First-principles data

HISS predicts that a (11-20)-oriented Sn$_2$GeSe$_3$ surface [P3m1] (4.1 Å film) has a computed energy gap of 1.75 eV.
vdW-DF3-opt1 predicts that a (110)-oriented ordered SrS$_{0.25}$Se$_{0.75}$ surface [P2/c] (11.0 Å film) has an electron affinity (EA) of 2.44 eV.
HSE06 predicts that boron on the carbon site in a sheet of LiCN$_4$H$_2$O (1 in 4) has a computed max. energy gap near E$_F$ of 3.022 eV, a computed electronic gap between occupied and empty levels of 1.744 eV, a total magnetic moment per cell of 1 μ_B and a max. atomic spin moment m$_s$ of 0.098 μ_B.
PBEsol predicts that a (110)-oriented Ni$_3$In$_4$ surface [C2/m] (11.6 Å film) has a DOS within ~0.2 eV of E$_F$ of 0.606 states/eV per atom.
PBEsol gives the (110) surface of ZnInSn [F-43m] (13.9 Å film) an E$_{vac}$ − E$_F$ of 4.19 eV.
PBEsol predicts that Yb$_5$Ag$_3$ [Fmmm] has a cell parameter a of 10.86 Å, a lattice parameter b of 10.87 Å and a cell parameter along the c axis of 14.18 Å.
r²SCAN+rVV10 predicts that a (101)-oriented Lu$_2$MoO$_6$ surface [I-42m] (15.4 Å film) has an electron affinity (EA) of 3.21 eV.
PBEsol predicts that CaPt$_7$Bi$_2$P$_2$ [I4/mmm] has a DOS within ~0.4 eV of E$_F$ of 0.353 states/eV per atom.
PBEsol predicts that the (110) surface of HfRhNiSn [F-43m] (4.5 Å film) has a DOS within ~0.2 eV of E$_F$ of 0.938 states/eV per atom.
Experiment gives Na2CO3 (P63/mmc) a = 5.22, c = 6.75 Å (α, Na2SO4(I) type, high-temperature hexagonal phase). Experiment gives Na2CO3 (C2/m) a density of 2532 kg/m³ (293 K). HSE06 gives Na2CO3 [P63/mmc] a cell parameter a of 5.218 Å, a cell parameter along the c axis of 6.281 Å, a mass density of 2.377 g/cm³, a ⟨d$_{NN}$⟩ of 1.680 Å and an average distance d$_{avg}$ from Na to the 6 nearest atoms of 2.478 Å.
HSE06 predicts that a (101)-oriented Nb$_5$Ir$_4$Rh surface [P4/mmm] (8.4 Å film) (remark: doubtful: it includes the strain energy of another functional's geometry) has a surface energy per unit area of 2.91 J m⁻².
r²SCAN predicts that a neutral copper-on-silver antisite defect (5-fold site) in La$_2$Ag$_3$CuSn$_4$ [P-4m2] (30-atom cell) has an average outward displacement of the defect's nearest neighbors of -0.111 Å and a maximum host-atom displacement Δr$_{max}$ of 0.207 Å.
r²SCAN gives a (010)-oriented Ti$_3$TaW$_4$ surface [Cmm2] (9.0 Å film) a ⟨d$_{NN}$⟩ of 2.689 Å, a z$_{max}$ − z$_{min}$ of the slab's atomic positions of 6.935 Å and a minimum interatomic distance of 2.578 Å.
PBEsol gives a (10-10)-oriented ThPtIn surface [P-62m] (13.0 Å film) a DOS within ~0.2 eV of E$_F$ of 0.694 states/eV per atom.
PET-OMAD-S+D3(BJ) (machine-learned potential) predicts that InGa$_2$B$_2$P$_5$ [R3m] has a lowest zone-center optical phonon frequency (negative if imaginary) of 52.16 cm-1.
AM05 gives a neutral P vacancy (site 4 of 5) in In3Al3P5As [P1] (24-atom cell) a computed max. energy gap near E$_F$ of 0.357 eV and a computed electronic gap between occupied and empty levels of 0.000 eV.
r²SCAN+SOC gives a (100)-oriented Pd$_3$Au$_3$Cu$_2$ surface [Immm] (7.8 Å film) an E$_{vac}$ − E$_F$ of 5.06 eV.
PBEsol+SOC gives Sr2RuCuO6 [R3] a max. atomic spin moment m$_s$ of 1.015 μ_B and a largest single-atom μ$_{orb}$ (magnitude) of 0.055 μ_B.
r²SCAN+D3(BJ)-ATM predicts that a (110)-oriented CaMgLa$_2$ surface [P4/mmm] (14.1 Å film) has an E$_{vac}$ − E$_F$ of 2.85 eV.
r²SCAN gives ordered Al$_{0.5}$Ga$_{0.5}$Sb$_{0.5}$As$_{0.5}$ [Cmmm] a reciprocal of the direction-averaged inverse hole effective mass of 0.178 m_0 and an excess enthalpy over a mechanical mixture of Cmmm Al$_2$SbAs and Cmmm Ga$_2$SbAs of 9.015 meV atom⁻¹.
HSE06 gives PbCd$_3$Se$_4$ [Cm] an atomic volume of 29.9 A^3/atom.
PBEsol predicts that carbon on the nitrogen site in MgSc$_2$InN [P4/mmm] (1 in 8) has a DOS within ~0.4 eV of E$_F$ of 0.338 states/eV per atom.
mBEEF predicts that a (100)-oriented Ag$_2$In$_3$ surface [P4/mbm] (3.7 Å film) has a computed energy gap of 0.00 eV.
r²SCAN predicts that Mg4ZrTiO8 [P-1] has an E$_{form}$ of -3.17 eV per atom.
PBEsol+DMFT predicts that a neutral strontium vacancy in SrAgCrSe$_3$ [P2$_1$/m] (24-atom cell) has a largest local d moment surviving at long times in the paramagnet of 3.327 μ_B and a maximum instantaneous local moment of a d shell of 3.531 μ_B.
LDA predicts that a free-standing 2D crystal of Sb$_2$STe$_2$ [Pm] (1 layer) has a reciprocal of the direction-averaged inverse hole effective mass of 0.510 m_0.
r²SCAN predicts that ordered Mg$_{0.5}$Cd$_{0.5}$Te$_{0.25}$S$_{0.75}$ [Cm] has a bulk modulus B$_0$ of 53 GPa.
r²SCAN predicts that CaVB$_4$ [P6/mmm] has a DOS within ~0.4 eV of E$_F$ of 0.329 states/eV per atom.
PBEsol gives a (001)-oriented RuSeTe surface [P2$_1$3] (9.2 Å film) an E$_{vac}$ − E$_{VBM}$ of 4.85 eV.
PET-MAD-S 1.6 (machine-learned potential) gives Al4P2BiAs [I-4] an atomic volume of 23.6 A^3/atom.
r²SCAN gives Ir2CuPd [F222] an elastic-constant Debye temperature T$_D$ of 356.5 K.
r²SCAN+D4 gives Al2Se2Te [I41md] a computed max. energy gap near E$_F$ of 2.928 eV and a computed electronic gap between occupied and empty levels of 2.928 eV.